Computed values

[WC] body-centered tetragonal zinc oxide, (100) slab, 5.6 Å film: ionization potential = 5.40 eV; vs experiment: ZnO (P63mc): ionisation energy 7.4 eV
[DFT (PBEsol)] RhAsI (space group #156), 2D form, 2 layers: DOS within ~0.2 eV of EF = 0.597 states/eV per atom
[rev-vdW-DF2] Cu₂ZnSnSTe₃ (space group #1): formation enthalpy = -0.26 eV atom⁻¹
[DFT (PBE)] ScBiO₂Te (space group #107), Bi-site Pb, 1 in 5: substitution energy E_sub = -0.19 eV
[DFT (PBEsol)] CdHg7Zn2Te10 (space group P1): ρ_calc = 7.326 g/cc, average nearest-neighbor distance = 2.745 angstrom, unit-cell parameter a = 7.868 angstrom, cell parameter along the b axis = 9.064 angstrom, lattice parameter c = 10.18 angstrom, average nearest-neighbor distance around Cd (CN = 4) = 2.809 angstrom
[HSE06@PBE] Ga₅As₄Sb (space group #8), neutral As-on-Ga antisite defect (site 5 of 5), 30-atom cell: calculated maximum bandgap in the neighbourhood of the Fermi energy = 1.156 eV, calculated gap between the highest occupied and lowest unoccupied levels = 1.156 eV
[DFT (PBE)] Ti₂VPt (space group #225), neutral Pt-site vacancy, 32-atom cell: DOS within ~0.4 eV of EF = 0.994 states/eV per atom, spin polarisation of the electronic states near the Fermi level = -40.88 %, net spin magnetization integrated over the cell = 9.982 Bohr magnetons, largest single-site spin moment (m_max) = 1.602 Bohr magnetons
[DFT (PBEsol)] Ge₃Si₂ (space group #1), Ge-site As (site 2 of 6), 1 in 18: unit-cell parameter a = 3.941 angstrom, cell parameter along the b axis = 5.591 angstrom, lattice parameter c = 10.47 angstrom, avg. dopant–NN distance (4 neighbors) = 2.472 angstrom, volume change per atom = 0.506 %
[DFT (PBEsol)] ScInAlN₃ (space group #156), neutral N-site vacancy (next to 3 Al and 3 In), 24-atom cell: calculated maximum bandgap in the neighbourhood of the Fermi energy = 0.993 eV, calculated gap between the highest occupied and lowest unoccupied levels = 0.000 eV
[RPBE] alpha-germanium telluride (space group #160), (112̄0) slab, 10.6 Å film: calculated smallest direct gap = 0.744 eV
[DFT (PBE)] AlInN2 (space group P-4m2): mean atomic volume = 13.1 Å3/atom
[r2SCAN meta-GGA] CrB-type ZrNi, (001) slab, 4.0 Å film: electron work function = 3.96 eV